DFT results

compound  symmetry  method  remark  formation energy [eV per atom]
monoclinic Hf2CN  C2/m, no. 12  DFT (PBEsol)  doubtful: it includes the strain energy of another functional's geometry  -1.61
trigonal AuCuSn2  P3m1, no. 156  PBE+D3(BJ)  doubtful: it includes the strain energy of another functional's geometry  -0.13
tetragonal Nb3C2  P4/mbm, no. 127  DFT (PBEsol)  -  -0.27
monoclinic FeCoSi4  C2/m, no. 12  DFT (PBEsol)  doubtful: the cell's symmetry or starting geometry may have kept it from a lower structure  -0.48